DFT results

When the La-Zn-Al compound La$_2$ZnAl$_3$ (#194) is calculated with r2SCAN, the shortest Zn–Al bond length is 2.84 Å and the shortest La–La distance is 3.10 Å.
When strontium magnesium arsenide (Sr$_2$MgAs$_2$) (#72) is calculated with r2SCAN+rVV10, the shortest Mg–As bond length is 2.65 Å and the shortest Sr–As bond length is 3.11 Å.
We ran r2SCAN on the Ag-Ga-Al compound Ag$_3$Ga$_2$Al$_6$ (#166) and found that its shortest Ag–Al bond length is 2.78 Å, its shortest Ga–Al bond length is 2.79 Å and its shortest Al–Al distance is 2.80 Å.
We ran r2SCAN on CaC2 (Immm) and found that its shortest C–C distance is 1.25 Å and its shortest Ca–C bond length is 2.62 Å.
We ran r2SCAN+U+rVV10 on CrGe$_2$F$_6$ (#15) and found that its shortest Ge–F bond length is 1.81 Å and its shortest Cr–F bond length is 1.99 Å.
We ran r2SCAN on Y3Ru2Ga (P4/mmm) and found that its shortest Y–Ru bond length is 2.92 Å and its shortest Y–Ga bond length is 3.09 Å.
We ran r2SCAN+U+rVV10 on rubidium manganese chloride (Rb$_3$MnCl$_7$) (#127) and found that its shortest Mn–Cl bond length is 2.28 Å and its shortest Rb–Cl bond length is 3.28 Å.
When the Ca-Ni-Al compound Ca$_3$Ni$_4$Al$_7$ (#12) is calculated with r2SCAN, the shortest Ni–Al bond length is 2.41 Å and the shortest Ca–Ni bond length is 2.90 Å.
When calcium gallium silicide (Ca$_2$GaSi) (#11) is calculated with r2SCAN, the shortest Ga–Si bond length is 2.52 Å and the shortest Ca–Si bond length is 3.12 Å.
We ran r2SCAN on the La-Pd-Cu-Ga compound LaPd$_2$CuGa$_2$ (#65) and found that its shortest Cu–Ga bond length is 2.48 Å, its shortest Pd–Ga bond length is 2.60 Å and its shortest La–Ga bond length is 3.21 Å.
When the Rh-Al compound Rh$_8$Al (#139) is calculated with r2SCAN, the shortest Rh–Al bond length is 2.68 Å and the shortest Rh–Rh distance is 2.68 Å.
We ran r2SCAN+rVV10 on cesium sodium palladium arsenide (CsNaPdAs$_2$) (#63) and found that its shortest As–As distance is 2.40 Å, its shortest Pd–As bond length is 2.51 Å, its shortest Na–Pd bond length is 2.99 Å and its shortest Cs–As bond length is 3.67 Å.